Computed values

Formula; Symmetry; Method; Remark; E_mix (ref. SrNiO3 and SrNiS3, both P63/mmc) [meV per atom]
SrNiS2O; Cmcm; r²SCAN; doubtful: the cell and its end members may not have kept one structure; 37.96